gaseous Co(OSi(NH2)3)Cp by PBE0-D3(BJ)//ωB97X-D3(BJ) (remark: a ground state's spin is unsure) => energy of the doublet relative to the quartet 16.9 kJ/mol